Compound, Symmetry, System, Method, Remark, Enthalpy relative to the CsCl-type phase [meV atom⁻¹]
ReW, "Cmmm, no. 65", at 16 GPa, PET-MAD-S 1.6 (machine-learned potential), -, 35.20
L10 FeCo, -, at 7.5 GPa, PET-OMat-S (machine-learned potential), -, 0.000
TiNi, R-3m, at 9 GPa, DFT-PBE, doubtful: it includes the strain energy of another functional's geometry, 264.5